{"formula": "LiIO2F2", "sg": "Cmcm", "xc": "r²SCAN", "quadrupole coupling size (I) [MHz]": 1182, "highest NQR line (I) [MHz]": 326, "field gradient Vzz (O) [×10²¹ V/m²]": 14.7, "field gradient's asymmetry (O)": 0.02, "quadrupole coupling size (O) [MHz]": 9.09, "highest NQR line (O) [MHz]": 2.73}
{"formula": "MgV2Ru3", "sg": "P4/mmm", "xc": "r²SCAN", "quadrupole coupling size (V) [MHz]": 2.00, "highest NQR line (V) [MHz]": 0.428}
{"formula": "ScNi9Al2", "sg": "P4/mmm", "xc": "r²SCAN", "quadrupole coupling size (Al) [MHz]": 0.387, "highest NQR line (Al) [MHz]": 0.116}
{"formula": "Pb(SCN)Cl", "sg": "Pnma", "xc": "r²SCAN", "quadrupole coupling size (N) [MHz]": 2.14, "highest NQR line (N) [MHz]": 1.61, "field gradient Vzz (S) [×10²¹ V/m²]": 20.4, "field gradient's asymmetry (S)": 0.12, "quadrupole coupling size (S) [MHz]": 34.2, "highest NQR line (S) [MHz]": 17.1}
{"formula": "Ca2Zn4In3Ga", "sg": "P-4m2", "xc": "r²SCAN", "quadrupole coupling size (Ga) [MHz]": 17.8, "highest NQR line (Ga) [MHz]": 8.89}
{"formula": "ScNi9Sb2", "sg": "P4/mmm", "xc": "r²SCAN", "quadrupole coupling size (Sb) [MHz]": 18.7, "highest NQR line (Sb) [MHz]": 5.60}
{"formula": "EuZr(BO3)2", "sg": "R-3", "xc": "r²SCAN", "quadrupole coupling size (Zr) [MHz]": 8.31, "highest NQR line (Zr) [MHz]": 2.49, "field gradient Vzz (B) [×10²¹ V/m²]": 2.70, "field gradient's asymmetry (B)": 0.00, "quadrupole coupling size (B) [MHz]": 2.65, "highest NQR line (B) [MHz]": 1.33}
{"formula": "ReTcS4", "sg": "P-1", "xc": "r2SCAN+rVV10", "quadrupole coupling size (Tc) [MHz]": 9.28, "highest NQR line (Tc) [MHz]": 1.51}
{"formula": "LaAu2ZnGe", "sg": "I-4m2", "xc": "r²SCAN", "quadrupole coupling size (Zn) [MHz]": 5.91, "highest NQR line (Zn) [MHz]": 1.77, "field gradient Vzz (Ge) [×10²¹ V/m²]": -4.61, "field gradient's asymmetry (Ge)": 0.00, "quadrupole coupling size (Ge) [MHz]": 21.9, "highest NQR line (Ge) [MHz]": 3.64}
{"formula": "K6InTe4Cl", "sg": "P6_3mc", "xc": "r2SCAN+rVV10", "quadrupole coupling size (Cl) [MHz]": 0.016, "highest NQR line (Cl) [MHz]": 0.008}
{"formula": "RbIn2TaCl8", "sg": "P2/m", "xc": "r2SCAN+rVV10", "quadrupole coupling size (In) [MHz]": 170, "highest NQR line (In) [MHz]": 26.5, "field gradient Vzz (Ta) [×10²¹ V/m²]": -14.8, "field gradient's asymmetry (Ta)": 0.13, "quadrupole coupling size (Ta) [MHz]": 1131, "highest NQR line (Ta) [MHz]": 242}
{"formula": "La2Sc4Si3O2", "sg": "I4/mmm", "xc": "r²SCAN", "quadrupole coupling size (Sc) [MHz]": 14.5, "highest NQR line (Sc) [MHz]": 3.09, "field gradient Vzz (O) [×10²¹ V/m²]": -0.63, "field gradient's asymmetry (O)": 0.00, "quadrupole coupling size (O) [MHz]": 0.390, "highest NQR line (O) [MHz]": 0.117}